Calculated properties

compound, symmetry, system, method, remark, result
ordered WS1.75Se0.25, #156, -, PBE+D3(BJ), -, volume 17.7 Å³/atom
NiCo2Ti3Si3, #38, (001) in-plane biaxial strain of +0.75%, SevenNet-l3i5 (machine-learned potential), -, volume 13.1 Å³/atom
Li4SiGeO6, #8, -2.4% [001] uniaxial strain, vdW-DF2, -, calculated smallest direct gap 4.023 eV
AlCuAg, #44, -, GGA-PBEsol, -, lattice constant a 3.022 Å; lattice constant b 3.239 Å; lattice constant c 8.662 Å; density 7.772 g/cm³; mean distance to the nearest neighbour 2.593 Å; shortest distance from Ag to its first shell of neighbours 2.695 Å
VInCa2O6, #123, -, r2SCAN meta-GGA, -, volume 12.4 Å³/atom
TiSiO4 (titanium orthosilicate), #164, in the GeSiO4 lattice, PBEsol+U, -, calculated smallest direct gap 4.030 eV
ZrSiC2, #186, -, GGA-PBE, -, mean electron mass 0.23 m_e
CrPtO2, #12, -, MACE-MPA-0 (machine-learned potential), doubtful, shear modulus (Hill average) 70.40 GPa; Young's modulus (Hill average) 189.7 GPa; Poisson's ratio (Hill average) 0.348; longitudinal speed of sound in a polycrystal 5.556 km/s; transverse speed of sound in a polycrystal 2.685 km/s; elastic Debye temperature 393.9 K